DFT results

We ran HISS on an O vacancy with added Cl near the interface of amorphous HfO₂ on monolayer WS₂ (1.1 Å into the amorphous HfO2 from interface 1) (remark: one site in one model; not checked against measurements) and found that its binding energy (positive if bound) relative to a free Cl atom (charge +1 before and after) is 4.70 eV.
We ran r2SCAN on an O vacancy with added Cl near the interface of nitrided SiO2 on the polar faces of 4H-SiC (0.9 Å into the amorphous SiO2 from interface 1, the Si face, (0001), of 4H-SiC against nitrided SiO2) (remark: one site in one model; not checked against measurements) and found that its binding energy (positive if bound) relative to a free Cl atom (charge +1 before and after) is 4.65 eV, its binding energy (positive if bound) relative to a free Cl atom (charge 0 before and after) is 2.25 eV, its binding energy (positive if bound) relative to a free Cl atom (Fermi level at the VBM of 4H-SiC) is 4.39 eV, its binding energy (positive if bound) relative to a free Cl atom (Fermi level at mid-gap of 4H-SiC) is 3.09 eV and its binding energy (positive if bound) relative to a free Cl atom (Fermi level at the CBM of 4H-SiC) is 2.25 eV.
We ran HSE06 on a Si dangling bond (backed by two O and one Si) with added Cl near the interface of SiO2 on Si(001) (model 2) (0.9 Å into the amorphous SiO2 from interface 1) (remark: one site in one model; the defect moves or rebonds away from this site; the site was built around H, so may be tight; a lower structure may be missing; not checked against measurements) and found that its binding energy (positive if bound) relative to a free Cl atom (Fermi level at the VBM of Si) is 2.53 eV, its binding energy (positive if bound) relative to a free Cl atom (Fermi level at mid-gap of Si) is 3.10 eV and its binding energy (positive if bound) relative to a free Cl atom (Fermi level at the CBM of Si) is 3.66 eV.
We ran HISS on an S vacancy with added Cl near the interface of amorphous Al₂O₃ on monolayer MoS₂ (1.5 Å into the monolayer MoS2 from interface 1) (remark: one site in one model; not checked against measurements) and found that its binding energy (positive if bound) relative to a free Cl atom (charge +1 before and after) is 4.60 eV, its binding energy (positive if bound) relative to a free Cl atom (charge 0 before and after) is 3.27 eV, its binding energy (positive if bound) relative to a free Cl atom (Fermi level at the VBM of monolayer MoS2) is 4.60 eV, its binding energy (positive if bound) relative to a free Cl atom (Fermi level at mid-gap of monolayer MoS2) is 3.60 eV and its binding energy (positive if bound) relative to a free Cl atom (Fermi level at the CBM of monolayer MoS2) is 2.31 eV.